tetragonal Hf₄WMn₅ [P4/mmm, #123] | r²SCAN | density of electronic states g(E) within roughly 0.2 eV on either side of the Fermi level 0.620 states/eV per atom | spin polarization around the Fermi energy -12.27 % | largest local spin magnetic moment μ_spin 3.305 μB
Sc3Au2In [P4/mmm] | HSE06 | density of electronic states g(E) within roughly 0.2 eV on either side of the Fermi level 0.430 states/eV per atom
tetragonal Ti₃Ni₂Al [P4/mmm, #123] | r2SCAN+rVV10 | density of electronic states g(E) within roughly 0.2 eV on either side of the Fermi level 1.020 states/eV per atom
Sc4NiPt2Pd [R-3m] | GGA-PBEsol | density of electronic states g(E) within roughly 0.2 eV on either side of the Fermi level 0.669 states/eV per atom
orthorhombic TiGa₂ [Cmmm, #65], +1.2% [010] uniaxial strain | r2SCAN-L | density of electronic states g(E) within roughly 0.2 eV on either side of the Fermi level 0.422 states/eV per atom
tetragonal Ir₂RhCo₄Ni [P4/mmm, #123] | HSE06 | density of electronic states g(E) within roughly 0.2 eV on either side of the Fermi level 0.527 states/eV per atom | spin polarization around the Fermi energy -49.86 % | largest local spin magnetic moment μ_spin 2.263 μB
tetragonal TaNbCo₂Si₄ [P4̄m2, #115] | SCAN+rVV10 | density of electronic states g(E) within roughly 0.2 eV on either side of the Fermi level 0.742 states/eV per atom
tetragonal TaNb₆ [I4/mmm, #139], under biaxial strain of +2.4% in the (001) plane | GGA-PBEsol | density of electronic states g(E) within roughly 0.2 eV on either side of the Fermi level 1.513 states/eV per atom | mean in-plane stress (negative in compression) 4.606 GPa